Relaxed structures from a DFT study of the reaction SnCl2(g) → SnCl2* (addition to dangling bonds; the Sn atom bridges the two sites) at the two atoms of one dimer (bare Ge and bare Ge) on clean Ge(001)-2×1

They can include metastable forms and reference structures, such as a clean host or a free molecule. Learned potentials proposed many of the starting structures, and made any amorphous part.

A slab (Cl2Ge112H32Sn), relaxed in r2SCAN+rVV10 with the first 64 atoms held:
147
Lattice="16.001 0 0 0 16.001 0 0 0 27.5" pbc="T T F"
H 2 0.829 6
H 6 0.829 6
H 10.001 0.829 6
H 14.001 0.829 6
H 2 3.171 6
H 6 3.171 6
H 10.001 3.171 6
H 14.001 3.171 6
H 2 4.829 6
H 6 4.829 6
H 10.001 4.829 6
H 14.001 4.829 6
H 2 7.171 6
H 6 7.171 6
H 10.001 7.171 6
H 14.001 7.171 6
H 2 8.83 6
H 6 8.83 6
H 10.001 8.83 6
H 14.001 8.83 6
H 2 11.172 6
H 6 11.172 6
H 10.001 11.172 6
H 14.001 11.172 6
H 2 12.83 6
H 6 12.83 6
H 10.001 12.83 6
H 14.001 12.83 6
H 2 15.172 6
H 6 15.172 6
H 10.001 15.172 6
H 14.001 15.172 6
Ge 2 2 7
Ge 6 2 7
Ge 10.001 2 7
Ge 14.001 2 7
Ge 2 6 7
Ge 6 6 7
Ge 10.001 6 7
Ge 14.001 6 7
Ge 2 10.001 7
Ge 6 10.001 7
Ge 10.001 10.001 7
Ge 14.001 10.001 7
Ge 2 14.001 7
Ge 6 14.001 7
Ge 10.001 14.001 7
Ge 14.001 14.001 7
Ge 0 2 8.414
Ge 4 2 8.414
Ge 8.001 2 8.414
Ge 12.001 2 8.414
Ge 0 6 8.414
Ge 4 6 8.414
Ge 8.001 6 8.414
Ge 12.001 6 8.414
Ge 0 10.001 8.414
Ge 4 10.001 8.414
Ge 8.001 10.001 8.414
Ge 12.001 10.001 8.414
Ge 0 14.001 8.414
Ge 4 14.001 8.414
Ge 8.001 14.001 8.414
Ge 12.001 14.001 8.414
Ge 4.064 0 9.824
Ge 7.986 0 9.826
Ge 12.067 0 9.824
Ge 15.993 0 9.823
Ge 4.012 4.001 9.827
Ge 7.934 4.002 9.827
Ge 12.015 3.999 9.822
Ge 15.94 3.999 9.82
Ge 4.064 8 9.826
Ge 7.983 8.001 9.827
Ge 12.068 8 9.823
Ge 15.994 8.001 9.822
Ge 4.012 12 9.827
Ge 7.934 12 9.827
Ge 12.016 12.002 9.822
Ge 15.94 12.003 9.82
Ge 2.035 0 11.148
Ge 10.033 0 11.14
Ge 1.966 4 11.145
Ge 9.967 3.993 11.144
Ge 2.034 8 11.148
Ge 10.03 8 11.142
Ge 1.966 11.998 11.145
Ge 9.968 12.007 11.143
Ge 6.03 0 11.332
Ge 14.037 0 11.325
Ge 5.968 4.003 11.338
Ge 13.972 3.994 11.319
Ge 6.029 8 11.338
Ge 14.038 8.001 11.322
Ge 5.968 11.998 11.338
Ge 13.972 12.008 11.319
Ge 2.003 2.001 12.536
Ge 10.003 1.997 12.537
Ge 2.002 5.998 12.536
Ge 10.023 5.999 12.527
Ge 2.002 10.002 12.539
Ge 10.024 10.002 12.526
Ge 2.003 13.998 12.534
Ge 10.003 14.003 12.536
Ge 5.994 2 12.796
Ge 14.008 1.998 12.785
Ge 5.991 6.005 12.81
Ge 14.004 5.992 12.768
Ge 5.991 9.996 12.808
Ge 14.003 10.009 12.767
Ge 5.994 14 12.797
Ge 14.009 14.004 12.787
Ge 3.909 1.876 14.137
Ge 11.924 1.869 14.122
Ge 0.089 2.131 14.13
Ge 8.085 2.116 14.128
Ge 0.073 5.861 14.112
Ge 8.102 5.858 14.109
Ge 3.901 6.139 14.148
Ge 11.938 6.139 14.117
Ge 3.902 9.864 14.149
Ge 11.937 9.868 14.116
Ge 0.07 10.141 14.114
Ge 8.103 10.135 14.107
Ge 0.091 13.87 14.128
Ge 8.086 13.877 14.129
Ge 3.908 14.128 14.137
Ge 11.924 14.139 14.123
Ge 0.988 0 14.914
Ge 3.012 4.008 14.927
Ge 11.039 4.008 14.89
Ge 0.943 8.001 14.87
Ge 3.014 11.996 14.928
Ge 11.038 12 14.889
Ge 8.993 15.997 14.926
Ge 8.975 7.998 14.986
Ge 3.376 0.002 15.747
Ge 11.388 0.003 15.745
Ge 0.613 4.005 15.745
Ge 8.649 4.005 15.705
Ge 11.417 8.004 15.74
Ge 0.614 11.997 15.744
Ge 8.649 11.989 15.706
Ge 3.311 8.002 15.752
Cl 5.906 6.169 17.349
Sn 7.442 7.999 17.275
Cl 5.898 9.825 17.334

A slab (Cl2Ge112H32Sn), relaxed in r2SCAN+rVV10 with the first 64 atoms held:
147
Lattice="16.001 0 0 0 16.001 0 0 0 27.5" pbc="T T F"
H 2 0.829 6
H 6 0.829 6
H 10.001 0.829 6
H 14.001 0.829 6
H 2 3.171 6
H 6 3.171 6
H 10.001 3.171 6
H 14.001 3.171 6
H 2 4.829 6
H 6 4.829 6
H 10.001 4.829 6
H 14.001 4.829 6
H 2 7.171 6
H 6 7.171 6
H 10.001 7.171 6
H 14.001 7.171 6
H 2 8.83 6
H 6 8.83 6
H 10.001 8.83 6
H 14.001 8.83 6
H 2 11.172 6
H 6 11.172 6
H 10.001 11.172 6
H 14.001 11.172 6
H 2 12.83 6
H 6 12.83 6
H 10.001 12.83 6
H 14.001 12.83 6
H 2 15.172 6
H 6 15.172 6
H 10.001 15.172 6
H 14.001 15.172 6
Ge 2 2 7
Ge 6 2 7
Ge 10.001 2 7
Ge 14.001 2 7
Ge 2 6 7
Ge 6 6 7
Ge 10.001 6 7
Ge 14.001 6 7
Ge 2 10.001 7
Ge 6 10.001 7
Ge 10.001 10.001 7
Ge 14.001 10.001 7
Ge 2 14.001 7
Ge 6 14.001 7
Ge 10.001 14.001 7
Ge 14.001 14.001 7
Ge 0 2 8.414
Ge 4 2 8.414
Ge 8.001 2 8.414
Ge 12.001 2 8.414
Ge 0 6 8.414
Ge 4 6 8.414
Ge 8.001 6 8.414
Ge 12.001 6 8.414
Ge 0 10.001 8.414
Ge 4 10.001 8.414
Ge 8.001 10.001 8.414
Ge 12.001 10.001 8.414
Ge 0 14.001 8.414
Ge 4 14.001 8.414
Ge 8.001 14.001 8.414
Ge 12.001 14.001 8.414
Ge 4.056 0.001 9.82
Ge 15.993 0.003 9.818
Ge 4.018 4.003 9.834
Ge 7.938 4.001 9.834
Ge 11.998 3.998 9.833
Ge 15.933 4 9.821
Ge 4.061 7.995 9.82
Ge 7.989 8.003 9.834
Ge 12.063 7.999 9.822
Ge 15.995 7.997 9.819
Ge 4.014 12.003 9.824
Ge 7.944 12 9.822
Ge 12.029 12.007 9.813
Ge 15.946 12.001 9.819
Ge 7.976 15.999 9.823
Ge 12.057 15.998 9.827
Ge 2.029 -0.001 11.148
Ge 10.016 0.006 11.148
Ge 1.963 4 11.142
Ge 2.033 7.995 11.144
Ge 1.972 11.994 11.146
Ge 9.99 11.991 11.124
Ge 9.958 4.024 11.177
Ge 10.043 7.976 11.156
Ge 6.019 0.012 11.328
Ge 14.036 0.015 11.314
Ge 13.962 4.003 11.321
Ge 6.018 7.984 11.327
Ge 14.039 7.983 11.31
Ge 5.977 11.992 11.326
Ge 13.979 11.999 11.318
Ge 5.977 4.024 11.352
Ge 1.995 2 12.533
Ge 1.985 5.995 12.536
Ge 2.008 9.995 12.533
Ge 10.011 10.01 12.512
Ge 2.002 13.996 12.532
Ge 9.992 13.979 12.524
Ge 10.001 1.994 12.55
Ge 9.95 6.013 12.593
Ge 5.985 2.009 12.796
Ge 14.001 2.006 12.785
Ge 6.022 6.017 12.844
Ge 13.968 5.993 12.786
Ge 5.963 9.987 12.772
Ge 14.025 9.984 12.755
Ge 5.955 14.003 12.775
Ge 14.037 14.016 12.758
Ge 8.083 9.857 14.015
Ge 3.901 1.872 14.136
Ge 11.918 1.905 14.134
Ge 0.082 2.125 14.128
Ge 8.066 2.199 14.144
Ge 0.052 5.853 14.114
Ge 3.9 6.132 14.13
Ge 11.896 6.158 14.145
Ge 3.903 9.843 14.145
Ge 11.956 9.768 14.085
Ge 0.085 10.115 14.109
Ge 0.095 13.862 14.127
Ge 8.045 14.048 14.113
Ge 3.893 14.118 14.144
Ge 11.946 14.188 14.065
Ge 8.11 6.007 14.217
Ge 11.305 11.976 14.806
Ge 3 4.005 14.914
Ge 10.993 4.035 14.912
Ge 0.954 7.975 14.886
Ge 3.015 11.973 14.929
Ge 0.982 15.997 14.915
Ge 9.039 0.119 14.954
Ge 8.841 11.919 15.078
Ge 8.782 8.042 15.502
Ge 3.37 -0.002 15.75
Ge 11.437 0.012 15.743
Ge 0.607 3.997 15.739
Ge 8.62 4.059 15.741
Ge 0.61 11.98 15.74
Ge 3.327 7.984 15.754
Ge 11.376 8.008 15.777
Cl 5.812 10.016 16.917
Cl 8.881 11.519 17.392
Sn 7.84 9.066 17.884

A slab (Cl2Ge112H32Sn), relaxed in r2SCAN+rVV10 with the first 64 atoms held:
147
Lattice="16.001 0 0 0 16.001 0 0 0 27.5" pbc="T T F"
H 2 0.829 6
H 6 0.829 6
H 10.001 0.829 6
H 14.001 0.829 6
H 2 3.171 6
H 6 3.171 6
H 10.001 3.171 6
H 14.001 3.171 6
H 2 4.829 6
H 6 4.829 6
H 10.001 4.829 6
H 14.001 4.829 6
H 2 7.171 6
H 6 7.171 6
H 10.001 7.171 6
H 14.001 7.171 6
H 2 8.83 6
H 6 8.83 6
H 10.001 8.83 6
H 14.001 8.83 6
H 2 11.172 6
H 6 11.172 6
H 10.001 11.172 6
H 14.001 11.172 6
H 2 12.83 6
H 6 12.83 6
H 10.001 12.83 6
H 14.001 12.83 6
H 2 15.172 6
H 6 15.172 6
H 10.001 15.172 6
H 14.001 15.172 6
Ge 2 2 7
Ge 6 2 7
Ge 10.001 2 7
Ge 14.001 2 7
Ge 2 6 7
Ge 6 6 7
Ge 10.001 6 7
Ge 14.001 6 7
Ge 2 10.001 7
Ge 6 10.001 7
Ge 10.001 10.001 7
Ge 14.001 10.001 7
Ge 2 14.001 7
Ge 6 14.001 7
Ge 10.001 14.001 7
Ge 14.001 14.001 7
Ge 0 2 8.414
Ge 4 2 8.414
Ge 8.001 2 8.414
Ge 12.001 2 8.414
Ge 0 6 8.414
Ge 4 6 8.414
Ge 8.001 6 8.414
Ge 12.001 6 8.414
Ge 0 10.001 8.414
Ge 4 10.001 8.414
Ge 8.001 10.001 8.414
Ge 12.001 10.001 8.414
Ge 0 14.001 8.414
Ge 4 14.001 8.414
Ge 8.001 14.001 8.414
Ge 12.001 14.001 8.414
Ge 4.057 -0.001 9.82
Ge 7.976 0.003 9.823
Ge 12.057 0.003 9.827
Ge 4.014 3.998 9.824
Ge 7.945 4.001 9.822
Ge 12.028 3.994 9.814
Ge 15.946 4 9.819
Ge 4.061 8.005 9.819
Ge 7.99 7.999 9.834
Ge 12.063 8.002 9.822
Ge 15.995 8.005 9.818
Ge 4.019 11.997 9.833
Ge 7.939 12 9.834
Ge 11.998 12.002 9.832
Ge 15.933 12.001 9.821
Ge 15.992 15.999 9.818
Ge 2.03 0.002 11.147
Ge 1.971 4.006 11.145
Ge 9.989 4.007 11.126
Ge 2.033 8.006 11.143
Ge 1.963 11.999 11.14
Ge 10.016 15.995 11.147
Ge 10.043 8.023 11.157
Ge 9.959 11.977 11.177
Ge 5.977 4.01 11.326
Ge 13.979 4.003 11.319
Ge 6.019 8.017 11.326
Ge 14.038 8.018 11.311
Ge 13.961 12 11.322
Ge 6.021 15.989 11.328
Ge 14.036 15.987 11.315
Ge 5.978 11.978 11.351
Ge 2.003 2.005 12.533
Ge 9.99 2.018 12.527
Ge 2.009 6.006 12.531
Ge 10.015 5.988 12.514
Ge 1.985 10.005 12.538
Ge 1.997 14 12.529
Ge 9.999 14.006 12.548
Ge 9.951 9.988 12.594
Ge 5.957 1.999 12.773
Ge 14.035 1.987 12.758
Ge 5.965 6.015 12.773
Ge 14.026 6.017 12.757
Ge 6.023 9.985 12.842
Ge 13.968 10.009 12.785
Ge 5.987 13.993 12.797
Ge 13.999 13.996 12.788
Ge 8.085 6.143 14.015
Ge 11.944 1.817 14.068
Ge 3.896 1.888 14.143
Ge 8.043 1.954 14.118
Ge 0.093 2.138 14.127
Ge 0.088 5.885 14.108
Ge 3.903 6.162 14.144
Ge 11.958 6.235 14.089
Ge 11.897 9.848 14.147
Ge 3.902 9.871 14.129
Ge 0.051 10.147 14.115
Ge 8.068 13.804 14.143
Ge 0.085 13.875 14.124
Ge 3.901 14.132 14.133
Ge 11.913 14.103 14.135
Ge 8.109 9.996 14.216
Ge 11.308 4.028 14.814
Ge 0.986 0.004 14.909
Ge 3.017 4.032 14.928
Ge 0.956 8.025 14.886
Ge 3.002 11.998 14.912
Ge 10.994 11.971 14.913
Ge 9.035 15.885 14.959
Ge 8.843 4.082 15.081
Ge 8.784 7.96 15.499
Ge 3.373 0.005 15.747
Ge 0.611 4.02 15.739
Ge 8.62 11.944 15.742
Ge 0.609 12.004 15.737
Ge 11.432 15.994 15.747
Ge 3.329 8.02 15.753
Ge 11.378 7.998 15.78
Cl 5.813 5.972 16.911
Cl 8.881 4.482 17.395
Sn 7.835 6.932 17.88
